GGA-PBEsol run on rhombohedral As2 Br1 Ca4 I1 [R-3m, No. 166], shear strain of +4.5% between the [11-20] and [1-100] directions finished: strain energy E_s = 4.437 meV/atom, σ_shear = 1.106 GPa
PET-OMat-S (machine-learned potential) run on orthorhombic Ge2 Si1 Sn1 [Fmm2, No. 42], +4.5% equibiaxial strain in (010), other strain components zero finished: strain energy E_s = 38.74 meV/atom, half-trace of the in-plane stress tensor (compression negative) = 4.545 GPa
rev-vdW-DF2 run on rhombohedral Ge3 Si1 [R3m, No. 160], (0001)-plane biaxial strain: -1.5% finished: strain energy E_s = 5.535 meV/atom, half-trace of the in-plane stress tensor (compression negative) = -2.635 GPa
SevenNet-0 (machine-learned potential) run on Si6CSn2Ge3 [C2], -1.6% biaxial strain in the (001) plane finished: strain energy E_s = 3.461 meV/atom, half-trace of the in-plane stress tensor (compression negative) = -1.655 GPa